MgCu₃O₄ [Amm2]
functional: MACE-MPA-0 (machine-learned potential)
lowest optical phonon at the zone centre (negative if imaginary): 46.05 cm⁻¹

B3P2As [I-4m2], -1% uniaxial strain along [100]
functional: r2SCAN meta-GGA
lowest optical phonon at the zone centre (negative if imaginary): 220.6 cm⁻¹

SnS (tin monosulfide) [Pnma], under uniaxial strain of +2% in the [001] direction
functional: DFT (PBEsol)
lowest optical phonon at the zone centre (negative if imaginary): 39.75 cm⁻¹

GeBi₂Se₂Te₂ [Imm2]
functional: PET-OMAD-S (machine-learned potential)
lowest optical phonon at the zone centre (negative if imaginary): -96.76 cm⁻¹

Cd2SeTe [R3m]
functional: optB88-vdW
lowest optical phonon at the zone centre (negative if imaginary): 25.26 cm⁻¹

BaIn₂ [P4/nmm], under uniaxial strain of -3% in the [110] direction
functional: DFT (PBEsol)
lowest optical phonon at the zone centre (negative if imaginary): 50.33 cm⁻¹

FeSe (iron selenide), 2D form, strained +1.5% along both in-plane axes
functional: PET-OMat-S (machine-learned potential)
lowest optical phonon at the zone centre (negative if imaginary): 122.9 cm⁻¹

hexagonal diamond silicon
functional: DFT (PBEsol)
lowest optical phonon at the zone centre (negative if imaginary): 94.01 cm⁻¹

Sb₂Te₃ (antimony telluride), 2D form, uniaxially strained by +1.6% along a shortest lattice vector, transverse dimensions unchanged
functional: DFT (PBE)
lowest optical phonon at the zone centre (negative if imaginary): 44.24 cm⁻¹

stishovite (silica)
functional: DFT (PBE)
lowest optical phonon at the zone centre (negative if imaginary): 223.0 cm⁻¹
mean electronic relative permittivity: 3.469
measured: SiO2 (α-quartz, P3121): electronic permittivity 2.4

Pb2ZrHfO6 [P4/mmm]
functional: MACE-MPA-0 (machine-learned potential)
lowest optical phonon at the zone centre (negative if imaginary): -119.3 cm⁻¹

HfZrMo₄ [F-43m], at p = 5 GPa
functional: MACE-MPA-0 (machine-learned potential)
lowest optical phonon at the zone centre (negative if imaginary): 114.7 cm⁻¹

wurtzite aluminum antimonide, at p = 0.5 GPa
functional: MACE-MPA-0 (machine-learned potential)
lowest optical phonon at the zone centre (negative if imaginary): 52.66 cm⁻¹

Pb2SnTiO6 [P4mm]
functional: SevenNet-l3i5 (machine-learned potential)
lowest optical phonon at the zone centre (negative if imaginary): 41.41 cm⁻¹

fluorite-type PtSn₂
functional: r2SCAN meta-GGA
lowest optical phonon at the zone centre (negative if imaginary): 128.6 cm⁻¹

Mg2TiSiO6 [R3], at 6 GPa
functional: DFT (PBE)
lowest optical phonon at the zone centre (negative if imaginary): 244.8 cm⁻¹
mean electronic relative permittivity: 4.035
long-wavelength refractive index (mean over directions): 2.009
birefringence (extraordinary less ordinary index): -0.197